First-principles data

transition-state theory on r2SCAN+rVV10 run on chlorinated (-111) face of monoclinic-phase HfO₂ with 2.3 singly coordinated and 6.9 bridging Cl ligands per nm², tetrakis(dimethylamido)hafnium adsorbed, 1.31 nm² cell, gas at 10 Pa (remark: not checked against measurements; includes the strain of a crowded layer) finished: base-10 logarithm of the equilibrium fractional coverage of the intact adsorbate at 250 °C, without reactions = -9.2
transition-state theory on r2SCAN+rVV10 run on bare TiN(100), reaction TiBr4 → TiBr3* + Br* at a full inhibitor layer of butanethiol (bound by BuSH → C4H9S* + ½ H2; 5.6 per nm²), less one molecule per cell,, 1.78 nm² cell, gas at 10 Pa (remark: not checked against measurements; an unconfirmed saddle; other bonds change too; the inhibitors move aside, over an unknown barrier; the product can fall back, so it assumes a further step that takes 1 s; the reference layer relaxed to a lower form; with estimated vibrations) finished: common logarithm of the net per-site reaction rate in s⁻¹ at 250 °C, competition from other reactions ignored = -7.2, common logarithm of the net per-site reaction rate in s⁻¹ at 400 °C, competition from other reactions ignored = -8.5, common logarithm of the net per-site reaction rate in s⁻¹ at 550 °C, competition from other reactions ignored = -9.3
r2SCAN+rVV10 run on pristine Ru(0001), reaction MeSO3H → O3SMe* + H* (by O-H scission; MeSO3H = methanesulfonic acid), 1.01 nm² cell finished: dTS(O–H) of the bond cleaved in the reaction = 1.18 angstrom, lower bound on ν_imag of the transition state = 876 cm^-1, zero-point vibrational energy (ZPVE) correction to the transition-state energy vs separated reactants = -0.17 eV
transition-state theory on r2SCAN+rVV10 run on pristine W(110), (cyclopentadienyl)tris(dimethylamido)zirconium adsorbed on a full inhibitor layer of (dimethylamino)trimethylsilane (bound by SiMe3(NMe2) → SiC5H14N* + ½ H2; 2.0 per nm²), less one molecule per cell,, 1.48 nm² cell (remark: not checked against measurements; with estimated vibrations) finished: Arrhenius activation energy for molecular desorption (250 °C) = 2.24 eV, log10 of the frequency factor for molecular desorption in s⁻¹ at 250 °C = 24.1, lg(k_des/s⁻¹), molecular desorption, T = 150 °C = -2.6, lg(k_des/s⁻¹), molecular desorption, T = 250 °C = 2.5, lg(k_des/s⁻¹), molecular desorption, T = 350 °C = 6.0
ωB97M-V//r2SCAN+rVV10 run on amorphous SiO₂ with 4.1 OH/nm², reaction [C7H5O2]* + Ru(EtCp)2 → EtCp* + [C7H5O2]Ru(EtCp) (Ru(EtCp)2 = bis(ethylcyclopentadienyl)ruthenium) at a full inhibitor layer of benzoic acid (bound by PhCOOH + OH* → C7H5O2* + H2O; 3.4 per nm²), less one molecule per cell,, 1.45 nm² cell (remark: not checked against measurements; one patch of a glass that a learned potential made; the slab has a lower form) finished: ΔE, separated reactants → separated products = 3.16 eV
r2SCAN+rVV10 run on pristine Cu(111), reaction Hf(OiPr)4 → Hf(OiPr)3* + OiPr* (Hf(OiPr)4 = tetraisopropoxohafnium) at a full inhibitor layer of acetic acid (bound by AcOH → C2H3O2* + ½ H2; 6.7 per nm²), less one molecule per cell,, 1.48 nm² cell (remark: the inhibitors move aside, over an unknown barrier) finished: reacting Hf–O bond distance at the saddle point = 2.96 angstrom, reacting O–Cu bond distance at the saddle point = 2.08 angstrom